Computed values

Task: estimate the HSE06 with spin-orbit coupling where it matters, at 300 K result for ZnIn2SnP4 (No. 121) (carriers: holes).
Answer: density-of-states mass of the holes in HSE06 0.65 mₑ

Task: estimate the HSE06 with spin-orbit coupling where it matters, at 300 K result for BeSnAsP (No. 9).
Answer: density-of-states mass of the holes in HSE06 0.34 mₑ